DFT results

| compound | symmetry | system | theory | remark | absolute Seebeck coefficient S(T = 600 K) at doping level N = 1e+18 cm⁻³ [uV/K] | absolute Seebeck coefficient S(T = 600 K) at doping level N = 1e+19 cm⁻³ [uV/K] | absolute Seebeck coefficient S(T = 600 K) at doping level N = 1e+20 cm⁻³ [uV/K] | absolute Seebeck coefficient S(T = 600 K) at doping level N = 1e+21 cm⁻³ [uV/K] |
|---|---|---|---|---|---|---|---|---|
| YZnGe | P6_3/mmc, #194 | electron carriers | r²SCAN + spin-orbit coupling | The undoped crystal's own electrons and holes change the coefficient by 10 μV/K or more up to 10²¹ per cm³ at 300 K, up to 10²¹ at 600 K and up to 10²¹ at 900 K, and the second set's often at heavier doping and lower temperature too. Those values hang on the overlap, and on giving electrons and holes the same relaxation time. r2SCAN can close a real gap. HSE06 gives these bands no gap | -13 | -13 | -13 | -10 |